When 4H-SiC (P63mc) with Tl on 6.25% of the Si sites (3.0×10²¹ cm⁻³) (periodic array of neutral dopants, site beside 4 C (hexagonal), at the undoped r2SCAN lattice, site symmetry 3m, no spin-orbit coupling) is calculated with HSE06 on r2SCAN geometries (remark: not checked against measurements; another form is close in energy, and other methods may prefer it; one dopant per cell can't show mixed charge states), the number of free carriers per dopant in the host's bands is 0.00.
When AlN (P63mc) with Ga on 2.78% of the Al sites (1.3×10²¹ cm⁻³) (periodic array of neutral dopants, at the undoped r2SCAN lattice, no spin-orbit coupling) is calculated with LAK on r2SCAN geometries (remark: not checked against measurements), the number of free carriers per dopant in the host's bands is 0.00.
When C2/m β-Ga2O3 with 8.33% Y-for-Ga substitution (3.2×10²¹ dopants per cm³) (periodically repeated neutral dopants, site with 6 O neighbors, r2SCAN lattice constants of the pristine host, no SOC) is calculated with LAK on r2SCAN geometries (remark: not checked against measurements), the number of free carriers per dopant in the host's bands is 0.00.
When C2/m β-Ga2O3 with 8.33% V-for-Ga substitution (3.2×10²¹ dopants per cm³) (periodically repeated neutral dopants, site with 6 O neighbors, r2SCAN lattice constants of the pristine host, no SOC) is calculated with r²SCAN (remark: not checked against measurements; one dopant per cell can't show mixed charge states), the number of free carriers per dopant in the host's bands is 0.00.
When rutile GeO2 (P42/mnm) with Sn on 4.17% of the Ge sites (1.5×10²¹ cm⁻³) (periodic array of neutral dopants, at the undoped r2SCAN lattice, no spin-orbit coupling) is calculated with r²SCAN (remark: not checked against measurements), the number of free carriers per dopant in the host's bands is 0.00.
We ran r²SCAN on 1.56 at.% Mn-substituted Si (Fd-3m, impurity density 7.7×10²⁰ cm⁻³) (without spin-orbit coupling, r2SCAN cell size and shape kept as before doping, periodically spaced neutral dopants, local point group -43m) (remark: not checked against measurements; one dopant per cell can't show mixed charge states) and found that its number of free carriers per dopant in the host's bands is 0.00.
When 2H-MoSe2:Te (P63/mmc, [Te] = 6.7×10²⁰ cm⁻³, 2.08% of Se sites) (layered bulk crystal, periodic neutral dopants, pristine r2SCAN+rVV10 cell, no SOC) is calculated with TASK on r2SCAN+rVV10 geometries (remark: not checked against measurements), the number of free carriers per dopant in the host's bands is 0.00.
When Zn2SnO4 (P4122) with Hf on 12.5% of the Sn sites (1.5×10²¹ cm⁻³) (periodic array of neutral dopants, at the undoped r2SCAN lattice, no spin-orbit coupling) is calculated with r²SCAN (remark: not checked against measurements), the number of free carriers per dopant in the host's bands is 0.00.
When the R3m phase of InGaZnO4 with lutetium impurities occupying 6.25% of the gallium lattice sites (7.7×10²⁰ per cm³) (Ga and Zn ordered into separate layers, periodic impurities in the neutral charge state, lattice vectors from r2SCAN before doping, SOC off) is calculated with TASK on r2SCAN geometries (remark: not checked against measurements), the number of free carriers per dopant in the host's bands is 0.00.
We ran TASK on r2SCAN+rVV10 geometries on 2H-WSe2:S (P63/mmc, [S] = 6.7×10²⁰ cm⁻³, 2.08% of Se sites) (layered bulk crystal, periodic neutral dopants, pristine r2SCAN+rVV10 cell, no SOC) (remark: not checked against measurements) and found that its number of free carriers per dopant in the host's bands is 0.00.
We ran TASK on r2SCAN+rVV10 geometries on 2H-MoSe2:Si (P63/mmc, [Si] = 6.7×10²⁰ cm⁻³, 2.08% of Se sites) (layered bulk crystal, periodic neutral dopants, pristine r2SCAN+rVV10 cell, no SOC) (remark: not checked against measurements; one dopant per cell can't show mixed charge states) and found that its number of free carriers per dopant in the host's bands is 0.00.
When hexagonal GaN (P63mc) with Ca substituting for 6.25% of the Ga atoms (2.7×10²¹ cm⁻³) (neutral dopants arranged periodically, fixed undoped r2SCAN cell, without spin-orbit interaction) is calculated with r²SCAN (remark: not checked against measurements; one dopant per cell can't show mixed charge states), the number of free carriers per dopant in the host's bands is 0.00.
We ran TASK on r2SCAN+rVV10 geometries on 2H-WSe2 (P63/mmc) with 6.25% of the Se atoms replaced by Te (2.0×10²¹ cm⁻³) (layered bulk crystal, periodic neutral dopants, pristine r2SCAN+rVV10 cell, no SOC) (remark: not checked against measurements) and found that its number of free carriers per dopant in the host's bands is 0.00.
We ran r²SCAN on Ge-doped InAlP2 (P4̅m2), 1.56% Ge_P, 3.4×10²⁰ cm⁻³ (ordered alloy, periodic dopants in charge state q = 0, undoped lattice parameters from r2SCAN, w/o SOC) (remark: not checked against measurements; one dopant per cell can't show mixed charge states) and found that its number of free carriers per dopant in the host's bands is 0.00.
When Pb-substituted 4H-SiC (P63mc, 2.78% of C atoms replaced, dopant density 1.3×10²¹ cm⁻³) (dopants: neutral and periodic, site: hexagonal, neighbors: 4 Si, lattice: undoped r2SCAN, site symmetry: 3m, SOC: off) is calculated with LAK on r2SCAN geometries (remark: not checked against measurements; another form is close in energy, and other methods may prefer it), the number of free carriers per dopant in the host's bands is 0.00.
We ran r²SCAN on InSb:C (F-43m, N_C = 2.3×10²⁰ cm⁻³, 1.56% of In sites) (ordered doping with neutral centers, lattice parameters constrained to undoped r2SCAN+rVV10 values, excluding spin-orbit coupling) (remark: not checked against measurements; one dopant per cell can't show mixed charge states) and found that its number of free carriers per dopant in the host's bands is 0.00.